At the RPBE level, a single Cu_ad on Cu-substituted W(110) (top-layer Cu atomic fraction 0.25) (remark: the same calculation in r2SCAN+rVV10 missed its lab check on metal adatoms; the added element's arrangement is assumed) shows an adsorption energy relative to the free atom (negative = bound) of -3.120 eV. At the PBEsol level, an isolated Cu adatom on 1 ML pseudomorphic Pd/Cu(100) (remark: the same calculation in r2SCAN+rVV10 missed its lab check on metal adatoms; the adatom is partly embedded, or the surface buckles under it; the added element's arrangement is assumed) shows an adsorption energy relative to the free atom (negative = bound) of -3.590 eV. At the PBEsol level, a single Mo atom adsorbed on a pseudomorphic Re bilayer on Ru(0001) (remark: the same calculation in r2SCAN+rVV10 missed its lab check on metal adatoms; the added element's arrangement is assumed) shows an adsorption energy relative to the free atom (negative = bound) of -5.657 eV. According to RPBE, a single adatom of Ru on the Mo(110) substrate capped with one pseudomorphic Nb layer (remark: the same calculation in r2SCAN+rVV10 missed its lab check on metal adatoms; the added element's arrangement is assumed) has an adsorption energy relative to the free atom (negative = bound) of -5.783 eV.